hafnium metal [#194], Cl at a vacancy trap site, vacancies in equilibrium, under 1 bar of Cl2, if no compound forms / PBEsol on rescaled r2SCAN geometries (remark: not checked against measurements) / log₁₀ solubility of Cl (Cl/host atomic ratio) at 100 °C: -11.7 / log₁₀ solubility of Cl (Cl/host atomic ratio) at 400 °C: -8.1 / log₁₀ solubility of Cl (Cl/host atomic ratio) at 800 °C: -6.4
Ti2AlC [#194], Cl at an interstitial site (Cl_i), under 1 bar of Cl2, if no compound forms / PBEsol on rescaled r2SCAN geometries (remark: not checked against measurements) / log₁₀ solubility of Cl (Cl/host atomic ratio) at 100 °C: -13.5 / log₁₀ solubility of Cl (Cl/host atomic ratio) at 400 °C: -9.8 / log₁₀ solubility of Cl (Cl/host atomic ratio) at 800 °C: -8.0